Calculated properties

compound	space group	system	theory	remark	result
alpha-VIr	-	+1.2% strain applied along the [010] axis	PET-OMat-S (machine-learned potential)	without LO-TO splitting	top zone-centre optical mode 306 cm^-1
Cs3K2AuSb2 (cesium potassium gold antimonide)	R-3m, rhombohedral	(0001) in-plane biaxial strain of -1.2%	r²SCAN	-	strain energy 1.591 meV atom⁻¹; mean in-plane stress (negative in compression) -0.526 GPa
Mg2KInS4	I-42m	-	r²SCAN	-	heat of formation -1.33 eV atom⁻¹
HfCuAg3Zn intermetallic	R3m, rhombohedral	-	HSE03+SOC	-	volume 17.3 Å^3/atom
RbLi2SbBr6	R-3, rhombohedral	-	GGA-PBEsol	without LO-TO splitting	top zone-centre optical mode 269 cm^-1
BaCN2 (barium cyanamide)	C2/m, monoclinic	-	RS-DDH	-	theoretical band gap 5.15 eV
ordered PbS0.5Se0.25Te0.25	I-4m2, tetragonal	-	PET-OMAD-S (machine-learned potential)	-	heat of formation -0.46 eV atom⁻¹
ZnAu2F8 (zinc gold fluoride)	C2/m, monoclinic	-	DSH	-	theoretical band gap 5.80 eV
MgPbHg2S4 (magnesium lead mercury sulfide)	Cm, monoclinic	-	HISS	-	theoretical direct band gap 2.039 eV; orientationally averaged effective hole mass (harmonic average) 0.808 m₀
ScInN2	C2/m	-	LDA	doubtful: it includes the strain energy of another functional's geometry	heat of formation -1.11 eV atom⁻¹
SrAu2As2 (strontium gold arsenide)	I4/mmm, tetragonal	-	GGA-PBEsol	-	volume 21.5 Å^3/atom
ordered Cs0.8K0.2F	I4, tetragonal	-	r²SCAN	-	heat of formation -2.86 eV atom⁻¹
RbMgP3O6	R3	-	r²SCAN	without LO-TO splitting	top zone-centre optical mode 1087 cm^-1
IrCuAl2 intermetallic	P63mc, hexagonal	-	LDA (VWN)	-	electronic density of states near the Fermi level (within about 0.2 eV) 0.411 states/eV per atom
Ca2CdTe3 (calcium cadmium telluride)	P-3m1, trigonal	-	r²SCAN	-	electron band mass 0.38 m₀
InAl2P2Bi	Cm, monoclinic	-	PET-OMAD-S (machine-learned potential)	without LO-TO splitting	top zone-centre optical mode 428 cm^-1
ScTi2Al4 intermetallic	I4/mmm, tetragonal	-	PET-MAD-S 1.6 (machine-learned potential)	-	volume 17.5 Å^3/atom
Li2HgGeS2Se2	C2	-	PET-OMat-S+D3(BJ) (machine-learned potential)	-	lowest zone-centre optic mode frequency (negative when imaginary) 42.32 cm^-1
MgTaCu2 intermetallic	P4/mmm, tetragonal	cell parameters taken from MgTaRu2	GGA-PBEsol	without LO-TO splitting	top zone-centre optical mode 279 cm^-1
ZnGa2Te4 (zinc gallium telluride)	R-3m, rhombohedral	-	rVV10	without LO-TO splitting	top zone-centre optical mode 229 cm^-1
ordered Ga0.5Al0.5Te0.125Se0.875	P3m1, trigonal	-2% strain applied along the [11-20] axis	PET-MAD-S 1.6+D3(BJ) (machine-learned potential)	-	lowest zone-centre optic mode frequency (negative when imaginary) 11.98 cm^-1
HgIn2Se4	I-4	-	GGA-PBEsol	-	c44 22.09 GPa; Poisson's ratio (Voigt–Reuss–Hill average) 0.277; longitudinal wave velocity of the polycrystalline aggregate 2.805 km/s; transverse wave speed c_T in a polycrystalline solid 1.557 km/s; Θ_D (elastic) 169.5 K
Ti4FeZn intermetallic	P4/mmm, tetragonal	-	AM05	-	electronic density of states near the Fermi level (within about 0.4 eV) 0.840 states/eV per atom
Sc3SbBi2	P-3m1, trigonal	-	OFR2	-	heat of formation -0.88 eV atom⁻¹
WFe5 intermetallic	P-62m, hexagonal	-	SevenNet-0 (machine-learned potential)	-	lowest zone-centre optic mode frequency (negative when imaginary) 108.5 cm^-1
InGaBP3	P3m1, trigonal	-	GGA-PBEsol	without LO-TO splitting	top zone-centre optical mode 723 cm^-1
LaAu2Zn2	I4/mmm	-	HSE	-	electronic density of states near the Fermi level (within about 0.2 eV) 0.487 states/eV per atom
Pb2SnSSe2	Imm2, orthorhombic	-	PET-OMat-S (machine-learned potential)	-	volume 28.4 Å^3/atom
CoPt2Ni intermetallic	P2/m, monoclinic	-	GGA-PBEsol	-	lowest zone-centre optic mode frequency (negative when imaginary) 72.37 cm^-1
W2FeB2 (tungsten iron boride)	Immm, orthorhombic	-	GGA-PBEsol	-	volume 10.1 Å^3/atom
PbAg2Se2 (lead silver selenide)	P-3m1, trigonal	-	AK13	-	electron band mass 0.23 m₀
NH4At	P-43m	-	GGA-PBEsol	-	static dielectric constant ε_0 7.7